1. CdZn3Se2Te2 [Pm], at 1 GPa: DFT (r2SCAN) a-axis lattice constant 5.927 Å, b-axis length 4.200 Å, unit-cell parameter c 8.504 Å, density 5.661 g cm⁻³, ⟨d$_{NN}$⟩ 2.521 Å, shortest Zn nearest-neighbour distance 2.452 Å
2. Nb$_{2}$Mn$_{3}$O$_{8}$ [#15]: DFT (r2SCAN) computed gap between occupied and unoccupied bands at the sampled k-points (may overestimate the band gap, reported as 0 below 0.1 eV) 2.53 eV
3. Ga$_{6}$SbAs$_{5}$ [#156], under biaxial strain of +1.5% in the (11$\bar{2}$0) plane: SevenNet-l3i5 (machine-learned potential) strain energy E$_{s}$ 3.478 meV/atom, mean in-plane stress (negative in compression) 1.485 GPa
4. ordered Cd$_{0.5}$Zn$_{0.5}$O [#160]: SevenNet-l3i5 (machine-learned potential) volume per atom 15 A^3/atom